Calculations on Ru(cyclo[C(CH2CH2)CHCHCHCHCH]) on the Ru(10-15) surface with optB88-vdW//rev-vdW-DF2 (remark: the same calculation in rev-vdW-DF2 missed its lab check) yield a ΔEf (vs. Ru(s), CH4(g), H2(g)) of 5.30 eV.
Calculations on Cl on O's site in amorphous InGaZnO4 (at an O site originally bonded to Ga at 1.90 Å, Zn at 2.13 Å, In at 2.18 Å, In at 2.25 Å, Fermi level at the conduction band minimum, against ½Cl2 and ½O2) with HISS (remark: a learned potential made the glass; not checked against measurements; one site in one model; includes a lasting rearrangement of the glass) yield an E_f (q = +1) of 2.08 eV.
With r²SCAN+rVV10//rev-vdW-DF2, we obtain for C_ad on Mo(110) (remark: the same calculation in rev-vdW-DF2 missed its lab check) an energy of formation from CH4(g) and H2(g) of 0.94 eV.